Computed values

At the r2SCAN on HSE06 geometries level, a phosphorus dopant on a nitrogen site (PN) in AlN (charge +1, spin 1/2, about C3v symmetry, nucleus: Al with 4 N at 1.90 to 1.91 Å, 3.1 Å from the atom with the most spin) shows a quadrupole coupling eQVzz/h of ²⁷Al of 1.18 MHz and a net spin on the atom (in its Voronoi cell) of 0.001 electrons.
At the PBEsol on HSE06 geometries level, a nitrogen–carbon defect pair (NO–CAl) in sapphire (Al<sub>2</sub>O<sub>3</sub>) (charge +1, spin 1/2, about C1 symmetry, nucleus: Al with 5 O at 1.84 to 1.97 Å and 1 N at 2.05 Å, 2.05 Å from the atom with the most spin) (remark: this charge is never the stable one) shows a quadrupole coupling eQVzz/h of ²⁷Al of 3.72 MHz and a net spin on the atom (in its Voronoi cell) of 0.003 electrons.
At the r2SCAN on HSE06 geometries level, a carbon–aluminum defect pair (CSi–AlSi) in β-Si<sub>3</sub>N<sub>4</sub> (space group P6<sub>3</sub>/m) (charge 0, spin 1/2, about C1 symmetry, nucleus: Al with 4 N at 1.81 to 1.93 Å, part of the defect, 3.33 Å from the atom with the most spin) shows a quadrupole coupling eQVzz/h of ²⁷Al of 5.40 MHz and a net spin on the atom (in its Voronoi cell) of -0.001 electrons.
At the PBEsol on HSE06 geometries level, a fluorine–aluminum defect pair (F<sub>i</sub>–Al<sub>Si</sub>) in alpha-quartz SiO<sub>2</sub> (space group P3<sub>2</sub>21) (charge +1, spin 1/2, about C1 symmetry, nucleus: Al with 4 O at 1.66 to 1.86 Å, part of the defect, 1.74 Å from the atom with the most spin) (remark: a lower, rearranged state exists; HSE06, which gave the structure, may spread the hole too far) shows a quadrupole coupling eQVzz/h of ²⁷Al of -17.5 MHz and a net spin on the atom (in its Voronoi cell) of -0.006 electrons.
According to PBEsol on HSE06 geometries, Al on Ga's site next to interstitial N in wurtzite GaN (space group P63mc) (charge +1, spin 1, about Cs symmetry, nucleus: Al with 4 N at 1.85 to 1.90 Å, part of the defect, 2.69 Å from the atom with the most spin) has a quadrupole coupling eQVzz/h of ²⁷Al of 12.9 MHz and a net spin on the atom (in its Voronoi cell) of 0.042 electrons.
At the DD-PBE0 on HSE06 geometries level, Al on Zn's site next to a vacancy of Zn in wurtzite ZnO (space group P63mc) (charge 0, spin 1/2, about C1 symmetry, nucleus: Al with 4 O at 1.73 to 1.80 Å, part of the defect, 5.26 Å from the atom with the most spin) shows a quadrupole coupling eQVzz/h of ²⁷Al of -6.18 MHz and a net spin on the atom (in its Voronoi cell) of 0.000 electrons.
According to PBEsol on HSE06 geometries, an indium–aluminum defect pair (InSi–AlSi) in Si (charge -1, spin 1/2, about C3v symmetry, nucleus: Al with 3 Si at 2.39 to 2.40 Å and 1 In at 2.71 Å, part of the defect and with the most spin) has a quadrupole coupling eQVzz/h of ²⁷Al of 11.6 MHz and a net spin on the atom (in its Voronoi cell) of 0.229 electrons.